Simulation summary

r²SCAN gives a (010)-oriented TiCoAs surface (space group Pnma) (7.3 Å slab) a ⟨d$_{NN}$⟩ of 2.339 angstrom, a slab thickness between the outermost nuclei of 6.211 angstrom and a shortest interatomic distance of 2.248 angstrom.
r²SCAN predicts that a (101)-oriented Rh$_5$Zn surface (space group P4/mmm) (13.1 Å slab) has a ⟨d$_{NN}$⟩ of 2.618 angstrom, a slab thickness between the outermost nuclei of 12.06 angstrom and a shortest interatomic distance of 2.566 angstrom.
GGA-PBEsol predicts that a (101) film of Ca5Ag4Zn (about 7 Å thick ({510} on the underlying cubic axes), with Li for the outermost Ag) has a ⟨d$_{NN}$⟩ of 2.985 angstrom, a z$_{max}$ − z$_{min}$ of the atomic positions of 7.641 angstrom and a nearest-neighbour distance from a substitution site to the rest of the slab of 3.455 angstrom.
r²SCAN predicts that the (010) surface of ScZrZn2 (space group Cmcm) (14.0 Å film) has a ⟨d$_{NN}$⟩ of 2.840 angstrom, a slab thickness between the outermost nuclei of 11.93 angstrom and a shortest interatomic distance of 2.807 angstrom.
GGA-PBEsol gives a (001)-oriented Pt$_5$Ni$_7$ surface (space group C2/m) (11.0 Å slab) a ⟨d$_{NN}$⟩ of 2.511 angstrom, a slab thickness between the outermost nuclei of 9.329 angstrom and a shortest interatomic distance of 2.458 angstrom.
r²SCAN predicts that a (111)-oriented Se surface (space group Pm-3m) (9.7 Å slab) has a ⟨d$_{NN}$⟩ of 2.724 angstrom, a slab thickness between the outermost nuclei of 8.585 angstrom and a shortest interatomic distance of 2.723 angstrom.
HSE predicts that the (001) surface of KMnO4 (space group Pnma) (7.4 Å film) has a ⟨d$_{NN}$⟩ of 1.779 angstrom, a slab thickness between the outermost nuclei of 6.826 angstrom and a shortest interatomic distance of 1.560 angstrom.
GGA-PBEsol gives a (101) film of CaCu$_4$Zn$_4$ (approximately 11 Å thick, indexed in the ordered unit cell, with Au on the outermost Cu sites) a ⟨d$_{NN}$⟩ of 2.469 angstrom, a z$_{max}$ − z$_{min}$ of the atomic positions of 10.29 angstrom and a nearest-neighbour distance from a substitution site to the rest of the slab of 2.503 angstrom.
HSE06+D3 predicts that a sheet of Hf$_2$TiS$_5$Se (space group Cm) (3 layers thick) has a ⟨d$_{NN}$⟩ of 2.486 angstrom, a z$_{max}$ − z$_{min}$ of the atomic positions of 15.23 angstrom and an average interlayer spacing of 6.091 angstrom.
GGA-PBEsol gives the (010) surface of SnZnGe2O6 (space group C2/c) (10.2 Å film) a ⟨d$_{NN}$⟩ of 1.832 angstrom, a slab thickness between the outermost nuclei of 9.057 angstrom and a shortest interatomic distance of 1.712 angstrom.
HSE predicts that a (11-20)-oriented YAgSe$_2$ surface (space group P-3m1) (8.0 Å slab) has a ⟨d$_{NN}$⟩ of 2.659 angstrom, a slab thickness between the outermost nuclei of 6.629 angstrom and a shortest interatomic distance of 2.574 angstrom.
r²SCAN predicts that the (100) surface of W3Mo (space group P4/nmm) (6.3 Å film) has a ⟨d$_{NN}$⟩ of 2.589 angstrom, a slab thickness between the outermost nuclei of 4.468 angstrom and a shortest interatomic distance of 2.567 angstrom.
r²SCAN gives a (100)-oriented Y$_3$InS surface (space group Cmcm) (5.8 Å slab) a ⟨d$_{NN}$⟩ of 2.751 angstrom, a slab thickness between the outermost nuclei of 4.196 angstrom and a shortest interatomic distance of 2.616 angstrom.
HSE predicts that a (010)-oriented BaInTaO$_5$ surface (space group C2/c) (9.7 Å slab) has a ⟨d$_{NN}$⟩ of 1.981 angstrom, a slab thickness between the outermost nuclei of 8.619 angstrom and a shortest interatomic distance of 1.803 angstrom.
GGA-PBEsol predicts that a (110)-oriented MnFe$_2$CoNi$_2$ surface (space group P4mm) (5.2 Å slab) has a ⟨d$_{NN}$⟩ of 2.426 angstrom, a slab thickness between the outermost nuclei of 4.090 angstrom and a shortest interatomic distance of 2.376 angstrom.
HSE06+D3 gives a sheet of Te$_2$As$_2$S (space group R-3m) (2 layers thick) a ⟨d$_{NN}$⟩ of 2.734 angstrom, a z$_{max}$ − z$_{min}$ of the atomic positions of 16.01 angstrom and an average interlayer spacing of 9.672 angstrom.